Calculated properties

When the (100) surface of TiNbMo5 in Fmm2 (7.9 Å film) is calculated with optPBE-vdW, the DOS within ~0.2 eV of E_F is 1.122 states/eV per atom.
We ran MS-PBEl on a (001) film of ZrTiSi (about 7 Å thick (on the ordered crystal's own axes), with Hf for the outermost Zr) and found that its DOS within ~0.2 eV of E_F is 0.920 states/eV per atom.
When Ga₂PdLaSi (100) in No. 44 (thickness t = 8.4 Å) is calculated with PBEsol, the DOS within ~0.2 eV of E_F is 0.502 states/eV per atom.
We ran HSE06 on a (100) slab of Pd₂YSi₂ (~8 Å thick, outermost Pd replaced by Pt) and found that its DOS within ~0.2 eV of E_F is 0.358 states/eV per atom.